First-principles data

Crystal; Symmetry; System; Method; Distance from the Cl atom to its nearest neighbour, Zr (charge +1) [Å]; Displacement of the Cl atom from the lattice site (charge +1) [Å]; Distance from the Cl atom to its nearest neighbour, Zr (charge -1) [Å]; Displacement of the Cl atom from the lattice site (charge -1) [Å]
ZrO2; Pca21; Cl on O's site, on the 4a site with 3 Zr + 1 O neighbours at a mean 2.23 Å; DD-RSH-CAM; 2.39; 0.30; 2.43; 0.27